Calculations on a neutral missing Cr atom (VCr) (site 2 of 2) in Cr₃Mn₃O₈ [C2/m, No. 12] (28-atom host supercell, chemical potentials taken from the elemental phases) with r2SCAN meta-GGA (remark: not the ground state) yield a formation energy of 4.86 eV.
With r2SCAN meta-GGA, we obtain for Si substituting for As in FrRb2Ag3As2 [R-3m] (1 in 8) a lattice constant a of 6.280 Å, a mean distance from the doped site to its 3 nearest neighbours of 2.505 Å and a change in volume per atom of 0.475 %.
With DFT (PBEsol), we obtain for Ba3Zn2Sn3Pb [Cm] a density of states within about 0.4 eV of the Fermi level of 0.356 states/eV per atom and an energy of mixing from Ba3Zn2Sn4 and Ba3Zn2Pb4 in the C2/m structure of 6.118 meV/atom.
With BEEF-vdW, we obtain for a substitutional Al impurity at the Pt site (AlPt) (6-fold site) in Ba₃Pt₇Ga₂ [C2/m, No. 12] (substitution level 1/21) (remark: doubtful: it includes the strain energy of another functional's geometry) a substitution energy of 0.08 eV.